WC gives a thin (001)-oriented layer of MgO (roughly 10 Å in thickness, outermost Mg sites occupied by Ni) a net magnetic moment μ of 0.35 μB per atom.
PBE+D3 predicts that a neutral interstitial F atom (F_{i}) in α-BeBr2 (supercell of 30 atoms) has a calculated maximum gap around the Fermi energy of 5.201 eV and a calculated ε(lowest unoccupied) − ε(highest occupied) of 0.015 eV.
WC predicts that a (0001)-oriented beta-Si3N4 surface (slab thickness = 7.3 Å) (remark: doubtful: it includes the strain energy of another functional's geometry) has a γ_surf of 2.86 J/m². As measured, Si3N4 (phase not stated) has a mean surface energy of 1.8 J/m² (clean powder surface).
PBE gives a neutral Te monovacancy (V_{Te}) in Cd3SeTe2 [No. 5] (supercell of 24 atoms) (remark: doubtful: the average over energy may be far from the value at the Fermi level itself, and can even change the other way) a density of electronic states g(E) within roughly 0.4 eV on either side of the Fermi level of 0.024 states/eV per atom.
LDA predicts that Sc incorporated on the Hf sublattice (Sc_{Hf}) in HfSnS4 [No. 156] (1 of 4 replaced) (remark: doubtful: it includes the strain energy of another functional's geometry) has a substitutional energy of 0.36 eV.
PBEsol gives a neutral interstitial C atom (C_{i}) in HfTa2Nb3N6 [No. 6] (24-atom supercell, elemental reference states) an E_form of 4.71 eV.
PBEsol gives RuNiGe2 [No. 31] a cell volume per atom of 13.9 Å3/atom.
PW91 predicts that a (010)-oriented CuZnS2 surface [No. 26] (slab thickness = 19.5 Å) has a density of electronic states g(E) within roughly 0.2 eV on either side of the Fermi level of 0.706 states/eV per atom.
r2SCAN gives a neutral Ir monovacancy (V_{Ir}) in IrCu [No. 166] (supercell of 32 atoms) a density of electronic states g(E) within roughly 0.4 eV on either side of the Fermi level of 0.947 states/eV per atom.
HSE06@PBE predicts that a (110)-oriented NaCl surface (slab thickness = 8.0 Å) has a calculated direct band gap of 5.586 eV. In the lab, bulk NaCl (Fm-3m) shows a band gap of 8.8 eV (single crystal, approximate, from Wannier-Mott exciton series limit).
r2SCAN gives a (11-20)-oriented TaP surface [No. 187] (slab thickness = 11.5 Å) a density of electronic states g(E) within roughly 0.2 eV on either side of the Fermi level of 0.335 states/eV per atom.
r2SCAN+D3(BJ)-ATM gives Hf2ZrSe6 [No. 162] a calculated E_gap of 0.77 eV.